tetragonal Al₂Co₄MoTa in #123, (001) in-plane biaxial strain of +0.75% by MGGAC => magnetization M 0.6 μB per atom
cubic cobalt in #225 by r²SCAN+SOC => magnetization M 1.8 μB per atom; vs lab value: saturation moment per atom 1.753 μB (fcc, 0 K)
Na2Li2RhO4 in C2/m by r²SCAN => magnetization M 0.1 μB per atom
GdRhGa in C2/m by GGA-PBEsol => magnetization M 2.3 μB per atom
monoclinic MoHf₂Se₆ in #12 by rev-vdW-DF2 => magnetization M 0.1 μB per atom
MnFe8Ni3 in Pmmm, at 2.5 GPa by GGA-PBEsol => magnetization M 2.1 μB per atom
tetragonal AgGdS₂ in #109 by GGA-PBEsol => magnetization M 1.8 μB per atom
anhydrous copper nitroprusside (CuFeC₅N₆O), (110) in-plane biaxial strain of -0.8% by HSE => magnetization M 0.1 μB per atom
monoclinic FeBaSeO₆ in #5, udud magnetic order by LDA+U => magnetization M 0.0 μB per atom
tetragonal BiMnLi in #129 by HSE (remark: not the ground state) => magnetization M 1.7 μB per atom
monoclinic H₄MnO₂F₂ in #12, in the H₄CuO₂F₂ lattice by LDA+U => magnetization M 0.6 μB per atom
tetragonal Co₄FeCr₃ in #139, (001) in-plane biaxial strain of -3% by r²SCAN (remark: doubtful) => magnetization M 0.0 μB per atom